First-principles data

With r2SCAN meta-GGA, we obtain for B2HfO5 (I4_1/amd, #141) a net spin moment of 0.00 Bohr magnetons per atom.
Calculations on Al2MgN4Si (Pmn2_1, #31) with r2SCAN meta-GGA yield a net spin moment of 0.00 Bohr magnetons per atom.
Calculations on AlLiN4W2 (Pnnm, #58) with r2SCAN meta-GGA yield a net spin moment of 0.00 Bohr magnetons per atom.
With r2SCAN meta-GGA, we obtain for As4Cd3Ga2S4Si2 (P-4, #81) a net spin moment of 0.00 Bohr magnetons per atom.
With r2SCAN meta-GGA, we obtain for O2Sr (Immm, #71) a net spin moment of 0.00 Bohr magnetons per atom.
With r2SCAN meta-GGA, we obtain for O19Re6Sr4 (I23, #197) a net spin moment of 0.00 Bohr magnetons per atom.
Calculations on Al2CaSi2 (P-3m1, #164) with r2SCAN meta-GGA yield a net spin moment of 0.00 Bohr magnetons per atom.
With r2SCAN meta-GGA, we obtain for Al4MgRh (Pmma, #51) a net spin moment of 0.00 Bohr magnetons per atom.
Calculations on LaZnO2F (Pnma) with HSE06 hybrid DFT yield a net spin moment of 0.00 Bohr magnetons per atom.
Calculations on CaCo2B2 (Fddd) with r2SCAN meta-GGA yield a net spin moment of 0.00 Bohr magnetons per atom.
With HSE06 hybrid DFT, we obtain for Al6MoO12 (R-3, #148) a net spin moment of 0.00 Bohr magnetons per atom.
Calculations on AsSTaZr (P3m1, #156) with r2SCAN+rVV10 yield a net spin moment of 0.00 Bohr magnetons per atom.